With HSE06 on r2SCAN geometries, we obtain for an O atom (bonded to 1 In, 1 Ga and 2 Zn; 3.23 Å from the defect) at an O vacancy holding one H (charge -1; as H on metal; the missing O was bonded to 1 In, 1 Ga and 1 Zn; nearest metals In at 1.5 Å, Ga at 1.6 Å, Ga at 2.6 Å, Ga at 3.5 Å and Ga at 3.6 Å) in am-InGaZnO₄ (remark: such values missed their lab check; a learned potential made the glass; the structure isn't a minimum in HSE06; metals trap two of the electrons, and in HSE06 such forms are almost never as stable as charge +1) a quadrupole coupling C_Q of ¹⁷O of -2.41 MHz.